Simulation summary

Compound, Case, Theory, Remark, Energy of the final state relative to the neutral passivated site alone and H2 in the gas [eV]
near-interface N dangling bond with two Si back bonds for Si₃N₄ on polar-oriented Al₀.₂₅Ga₀.₇₅N, "2.4 Å into the amorphous Si3N4 from interface 2, the N face, (000-1), of Al0.25Ga0.75N against Si3N4, total charge 0, reaction: N-H + H′2 → N-H′ + HH′", RPBE, one path at one site in one model; an end point may not be fully relaxed; the path dips below its end; not checked against measurements, 0.78